Computed values

Within MS0, the point defect Sr_{K} in rhombohedral KHS (space group R3m) (1 in 12) (remark: doubtful: it includes the strain energy of another functional's geometry) is found to have an energy of substitution of 0.87 eV.

Pb substituting for Ga (site 2 of 3) in In3Ga3S2Te4 (space group Cm) (1 in 9) was studied in SevenNet-l3i5+D3(BJ) (machine-learned potential), where its energy of substitution equals 0.37 eV.

The point defect Rh_{W} in orthorhombic WP₂ (space group Cmc2₁) (1 in 12) was studied in r²SCAN, where its energy of substitution equals 0.63 eV.

Within r²SCAN+SOC, the point defect In_{Ga} (11-fold site) in tetragonal YZnGa₅ (space group P4/mmm) (1 in 20) (remark: doubtful: it includes the strain energy of another functional's geometry) is found to have an energy of substitution of 0.12 eV.

The point defect Mg_{Ti} in tetragonal TiCu₄ (space group I4/m) (1 in 6) was studied in GGA-PBEsol (remark: doubtful: it relaxed to a cell whose proportions differ from the given one's by over 8%), where its energy of substitution equals 0.07 eV.

Within GGA-PBEsol, Si substituting for As (site 2 of 3) in CuSn2As3 (space group Cc) (1 in 18) is found to have an energy of substitution of 0.51 eV.

The point defect Sb_{Sn} (next to 6 S) in monoclinic Sn₃PtS₇Se (space group Cm) (1 in 6) was studied in LDA (remark: doubtful: it includes the strain energy of another functional's geometry), where its energy of substitution equals 1.07 eV.

The point defect Sb_{S} (site 5 of 5) in trigonal Mg₃Zn₅S₅Te₃ (space group P3m1) (1 in 15) was studied in GGA-PBEsol, where its energy of substitution equals 2.28 eV.